According to one-shot HSE06 on r²SCAN+rVV10 orbitals and geometries, an unsupported (100) nanosheet comprising 6 cationic layers of orthorhombic Pca21-HfO2 (polar axis c, with 2 NH3 taken up on each face per 25 Å² cell) (remark: not checked against measurements; the bare film is only metastable; it may have no barrier to the lower form; only metastable) has an energy change from the bare film (per NH3 taken up, negative if favorable) of -0.726 eV.
At the HSE06 ΔSCF on r²SCAN+rVV10 geometries level, a Cl atom (bonded to Si, and to Si of the surface) of intact adsorbed Si2Cl6 on clean Si0.5Ge0.5(100)-p(2×2) with buckled dimers (coverage 0.82 per nm²) (remark: its lab check passed, but had no case like this; one random arrangement of the alloy; at best metastable, as a reacted form is lower) shows a core-level Cl 2p3/2 binding energy (from the vacuum level of the adsorbate-free surface, calibrated to one measured line) of 204.64 eV.
According to HSE06 on r²SCAN geometries, S-substituted Si3Ge (P-4m2, 2.08% of Si atoms replaced, dopant density 7.5×10²⁰ cm⁻³) (ordered alloy, periodic array of neutral dopants, site beside 2 Si and 2 Ge, at the undoped r2SCAN lattice, site symmetry mm2, no spin-orbit coupling) (remark: not checked against measurements; another form is close in energy, and other methods may prefer it; its carriers are neither clearly free nor bound) has a calculated change in the band gap on doping (between the host-like band edges) of 0.029 eV.
According to HSE06 on r²SCAN geometries, diamond (Fd-3m structure) in which germanium substitutes for 1.56% of the carbon atoms (2.8×10²¹ impurities per cubic centimeter) (periodic array of neutral dopants, at the undoped r2SCAN lattice, no spin-orbit coupling) (remark: not checked against measurements; other states lie between the host-like edges) has a calculated gap between the doped cell's filled and empty bands (at the sampled k-points) of 5.004 eV.
At the HSE06-D3(BJ) on r²SCAN+rVV10 geometries level, a bilayer of GaSe-type GaInS2 (S-Ga-In-S from the bottom) on SnS2 in AbC CbbC stacking (sites lettered from the bottom, anions in capitals, strained to a common lattice) (remark: not checked against measurements) shows an electrostatic potential step (vacuum above minus below) of -440.9 mV.
According to PBEsol, the band of the symmetric N-C stretch of CH3 bonded to N (one mode per cell) at the reacting site before the step NMe2* → NMe* + CH3* (earlier: NMe2 is adsorbed alone) on clean Ru(0001) (1.0 nm² cell) (remark: not checked against measurements) has an infrared intensity (per cell, field normal to the surface) of 3.8 km/mol.
According to HSE06 ΔSCF on r²SCAN+rVV10 geometries, an O atom (bonded to H and C, and to Al of the surface; donating 2 H bonds to O) of intact adsorbed acetylacetone (enol) on bare α-Al2O3(1-102) (coverage 0.82 per nm²) (remark: not checked against measurements; at best metastable, as a reacted form is lower) has a core-level O 1s binding-energy shift (relative to O bonded to H and C in gaseous Hacac) of 1.31 eV.
According to HSE06 on r²SCAN geometries, an In atom (with a share of the trapped electrons; neighbours O at 2.14, 2.24 and 2.30 Å; H at 2.10 Å; nearest metal Ga at 2.62 Å; 1.52 Å from the defect) at an O vacancy holding one H (charge -1; as H on metal; the missing O was bonded to 1 In and 2 Ga; nearest metals In at 1.5 Å, Ga at 2.1 Å, Ga at 2.1 Å, In at 3.2 Å and Ga at 3.4 Å) in amorphous In-Ga mixed oxide with a molar In-to-Ga ratio of 2:1 (remark: such values missed their lab check, which had only other elements; a learned potential made the glass; the structure isn't a minimum in HSE06; it may ionize in a larger cell; metals trap two of the electrons, and in HSE06 such forms are almost never as stable as charge +1) has a quadrupole coupling C_Q of ¹¹⁵In of -362 MHz and a field-gradient asymmetry η of 0.37.
According to r²SCAN, a single Ir atom inserted into an amorphous SiN:H network with 20 at.% H (charge +1, mean over cells) (remark: not checked against measurements; the glass is a bond-switching model; a lower path may be missing) has a barrier to migrate 10 Å from its lowest site of 4.25 eV.
According to r²SCAN, a Ga atom (bonded to 4 O; 2.69 Å from the defect) at interstitial H (charge -1; as H on metal; nearest metals Ga at 1.7 Å, Zn at 1.8 Å, Ga at 2.7 Å, Ga at 3.1 Å and In at 3.2 Å) in In-Ga-Zn oxide (amorphous, 2:3:1 metal atomic ratio) (remark: not checked against measurements; a learned potential made the glass; usually not the lowest form at this charge; without the cell's charged background, about 0.2 eV higher per unit of positive charge; with the core hole its sign may differ) has an initial-state Ga 1s binding-energy shift (relative to its element's mean in the defect-free film) of 0.19 eV and an initial-state Ga 1s binding-energy shift (relative to the same atom without the defect) of 0.12 eV.
At the r²SCAN+rVV10 on rescaled r²SCAN geometries level, P at an interstitial site in hexagonal tantalum nitride (TaN) [P-6m2, No. 187] (P takes a site of N and pushes that atom out, under 1 bar each of PH3 and H2, if no compound forms) (remark: not checked against measurements; the small cell strains the interstitial, raising its energy) shows a log10 of the solubility in P atoms per host atom (100 °C) of -95.8, a log10 of the solubility in P atoms per host atom (400 °C) of -52.8 and a log10 of the solubility in P atoms per host atom (800 °C) of -32.7.
At the RPBE ΔSCF on r²SCAN+rVV10 geometries level, an O atom (bonded to C, and to W of the surface) of intact adsorbed RuCpEt(CO)2 on clean W(110) (coverage 0.88 per nm²) (remark: its lab check passed, but had no case like this) shows a core-level O 1s binding energy (from the Fermi level, calibrated to one measured line) of 530.91 eV.